Computed values

Formula & Case & Functional & Remark & Segregation energy from an interstitial site in bulk CuAl2 (negative if bound) (most stable site) [eV] \\
\hline
interstitial F at the coincidence heterointerface joining Al-terminated θ-phase CuAl$_2$(001) to Ta-terminated WC-structured TaN(0001) & solute coverage 1 atom per 1.08 nm², 3:15 coincidence cell, 15° rotation, TaN strained 0.1% and -3.7% & GGA-PBEsol & not checked against measurements; an idealized interface, with no sites tried inside the TaN & -0.64 \\